Simulation summary

formula & symmetry & system & theory & volume per atom [Å3/atom] \\
\hline
SrCuMnGe2 & I-4m2 & +1% uniaxial strain along [001] & r²SCAN & 19.5 \\
Y2AsSb & P3m1 & at 3 GPa & SOGGA & 25.3 \\